Calculated properties

HSE06 hybrid DFT predicts that rhenium substituting for boron (ReB) in cubic BAs has a distance from the Re atom to its nearest neighbour, As (charge 0) of 2.28 Å and a displacement of the Re atom from the lattice site (charge 0) of 0.04 Å.

r2SCAN meta-GGA predicts that Re on Al's site in luzonite Ga3AlAs4 in P-43m (an ordered alloy) has a distance from the Re atom to its nearest neighbour, As (charge -1) of 2.40 Å and a displacement of the Re atom from the lattice site (charge -1) of 0.11 Å.

DD-RSH-CAM predicts that rhenium substituting for aluminum (ReAl) in Al3 As4 In1 in P-43m, no. 215 (atomically ordered alloy) has a distance from the Re atom to its nearest neighbour, As (charge +2) of 2.41 Å, a displacement of the Re atom from the lattice site (charge +2) of 0.02 Å, a distance from the Re atom to its nearest neighbour, As (charge +1) of 2.41 Å, a displacement of the Re atom from the lattice site (charge +1) of 0.01 Å, a distance from the Re atom to its nearest neighbour, As (charge 0) of 2.41 Å and a displacement of the Re atom from the lattice site (charge 0) of 0.01 Å.